Computed values

## RhAl in Pm-3m, S migration by the interstitial mechanism
PBEsol + harmonic transition-state theory on rescaled r2SCAN geometries and vibrations results
remark: not checked against measurements; the small cell strains the interstitial, raising its energy; the small cell strains the saddle, raising its energy; most of the impurity would be trapped at vacancies, so a measured diffusivity would be lower
base-10 logarithm of the diffusivity D (m²/s) at 100 °C: -15.2
base-10 logarithm of the diffusivity D (m²/s) at 400 °C: -11.5
base-10 logarithm of the diffusivity D (m²/s) at 800 °C: -9.8
diffusion E_a (local Arrhenius slope, 400 °C): 0.61 eV
log₁₀[D₀/(m² s⁻¹)] at 400 °C: -6.9

## TaN in P-6m2, Br migration by the interstitial mechanism, at rest Br takes a site of N and pushes that atom out, in the fastest direction, along [001]
RPBE + harmonic transition-state theory on rescaled r2SCAN geometries and vibrations results
remark: not checked against measurements; the small cell strains the interstitial, raising its energy; the small cell strains the saddle, raising its energy; a lower path may have been missed; most of the impurity would be trapped at vacancies, so a measured diffusivity would be lower; reaching this path from the most stable site may cost more
base-10 logarithm of the diffusivity D (m²/s) at 100 °C: -72.2
base-10 logarithm of the diffusivity D (m²/s) at 400 °C: -43.3
base-10 logarithm of the diffusivity D (m²/s) at 800 °C: -29.8
diffusion E_a (local Arrhenius slope, 400 °C): 4.81 eV
log₁₀[D₀/(m² s⁻¹)] at 400 °C: -7.2